B1 Gd1 Pt2 [P6222, hexagonal]
functional: r2SCAN
B_0: 166 GPa

BaH2 [Pnma]
functional: GW (G0W0@HSE06)
calculated E_g: 5.09 eV

Cr1 Fe1 Mg1 O4 [Imma, orthorhombic]
functional: r2SCAN+U
D_calc: 4.51 g/cm^3

Ag6 Hg2 Na4 S7 [Fmm2, orthorhombic]
functional: r2SCAN
D_calc: 5.46 g/cm^3
formation energy ΔE_cp relative to the most competing phases: 36 meV atom⁻¹
cohesive energy per atom: 2.79 eV per atom

Fe1 H1 La1 Sn1 [P4/nmm, tetragonal]
functional: r2SCAN
D_calc: 6.83 g/cm^3
formation energy ΔE_cp relative to the most competing phases: 136 meV atom⁻¹
cohesive energy per atom: 4.03 eV per atom
density of states at the Fermi level: 0.04 per eV per atom

Co1 O4 Pt1 [P21/c, monoclinic]
functional: r2SCAN
formation energy per atom: -0.77 eV per atom

Ca1 Si2 Zn2 [I4/mmm, tetragonal]
functional: r2SCAN
B_0: 77 GPa

Bi1 Li3 O4 [I4/mmm, tetragonal]
functional: r2SCAN
optical dielectric constant calculated with r2SCAN: 4.77